DFT results

## CsCrSe2 (space group R-3m)
PBEsol results
hole mass (harmonic mean over directions): 1.186 m_e
shear modulus (Hill average): 28.52 GPa
Young's modulus (Hill average): 71.55 GPa
elastic constant C11: 89.27 GPa
elastic constant C12: 24.99 GPa
elastic constant C13: 29.31 GPa

## CsRbBr2F2 (space group I4mm)
PBEsol results
remark: doubtful
hole mass (harmonic mean over directions): 2.434 m_e

## K2HgGeSe4 (space group I-42m)
PBEsol results
remark: doubtful
hole mass (harmonic mean over directions): 0.999 m_e

## AlInGa4SeS5 (space group Cm)
rev-vdW-DF2 results
hole mass (harmonic mean over directions): 0.353 m_e
energy of mixing from In2Ga4SeS5 and Al2Ga4SeS5 in the Cm structure: -0.464 meV/atom

## In4Te3S (space group Fmm2)
r2SCAN results
remark: doubtful: the gap is so narrow that the bands may be inverted
hole mass (harmonic mean over directions): 0.295 m_e

## Fr2Ni3Te4 (space group Fmmm)
r2SCAN results
hole mass (harmonic mean over directions): 0.873 m_e

## HfSeH2 (space group R-3m), sheet, 2L
r2SCAN+D3(BJ) results
hole mass (harmonic mean over directions): 0.483 m_e

## GaAl2PSb2 (space group Imm2)
r2SCAN+D3(BJ)-ATM+SOC results
hole mass (harmonic mean over directions): 0.185 m_e

## Sc2Se3 (space group P-3m1)
LDA results
hole mass (harmonic mean over directions): 0.657 m_e

## Ba2MgB2S6 (space group C2/m)
LDA results
remark: doubtful
hole mass (harmonic mean over directions): 0.765 m_e

## CdGa2GeO6 (space group C2/c)
r2SCAN+D3(BJ) results
remark: doubtful
hole mass (harmonic mean over directions): 8.170 m_e

## Ga4AlP4As (space group I-4m2)
mBEEF results
hole mass (harmonic mean over directions): 0.266 m_e

## Ag4In4Se5S3 (space group P1)
WC results
hole mass (harmonic mean over directions): 0.157 m_e

## Cs2MnBr6 (space group Fm-3m)
PBEsol results
remark: doubtful
hole mass (harmonic mean over directions): 1.221 m_e

## Ga6Te4SeS (space group Cm)
rev-vdW-DF2 results
hole mass (harmonic mean over directions): 0.465 m_e

## Zn2ZrTi3O10 (space group Cm)
r2SCAN results
hole mass (harmonic mean over directions): 2.918 m_e

## Cd2Zn3STe4 (space group R3m)
r2SCAN+rVV10 results
hole mass (harmonic mean over directions): 0.246 m_e

## Al5P4Sb (space group Cm)
r2SCAN+SOC results
hole mass (harmonic mean over directions): 0.357 m_e

## Hg2AlGa3Se4 (space group Cm)
r2SCAN results
hole mass (harmonic mean over directions): 0.444 m_e
shear modulus (Hill average): 10.88 GPa
Young's modulus (Hill average): 27.62 GPa
highest zone-centre vibration of the computed cell: 401.6 cm⁻¹
energy of mixing from HgGa2Se2 and HgAl2Se2 in the C2/m structure: -6.211 meV/atom
Poisson's ratio (Hill average): 0.269

## SbBO3 (space group P-1)
LDA results
hole mass (harmonic mean over directions): 1.403 m_e

## Y2TaNbN4O2 (space group Pm)
LAK results
hole mass (harmonic mean over directions): 0.951 m_e
energy of mixing from YNbN2O and YTaN2O in the Pmc21 structure: 0.738 meV/atom

## NiRe2O8 (space group P-3m1), sheet, 2 layers
rVV10 results
hole mass (harmonic mean over directions): 2.631 m_e
largest spin moment on one atom: 1.624 μB

## CdHg5O6 (space group P-1)
r2SCAN+D3(BJ) results
remark: doubtful
hole mass (harmonic mean over directions): 1.156 m_e

## Fr3OI (space group P63/mmc)
PBEsol results
remark: doubtful
hole mass (harmonic mean over directions): 1.671 m_e

## PbO (space group Pnma)
BEEF-vdW results
hole mass (harmonic mean over directions): 2.052 m_e

## GaB4AsP3Sb (space group P1)
r2SCAN results
hole mass (harmonic mean over directions): 0.299 m_e
energy of mixing from GaB4P4Sb and GaB4As4Sb in the I-4 structure: 2.074 meV/atom

## Mg8Ta3NbO18 (space group P3)
PBEsol results
remark: doubtful
hole mass (harmonic mean over directions): 2.989 m_e

## NaBeP (space group P-6m2)
mTASK results
hole mass (harmonic mean over directions): 0.428 m_e

## Pt3PdS8 (space group R-3m)
HLE17 results
hole mass (harmonic mean over directions): 2.018 m_e

## CaZrO3 (space group R-3)
TASK results
remark: doubtful
hole mass (harmonic mean over directions): 2.514 m_e

## K2Na2ThO4 (space group C2/m)
PBEsol results
remark: doubtful
hole mass (harmonic mean over directions): 3.358 m_e

## MoTe2 (space group P-6m2)
HISS results
remark: doubtful
hole mass (harmonic mean over directions): 0.676 m_e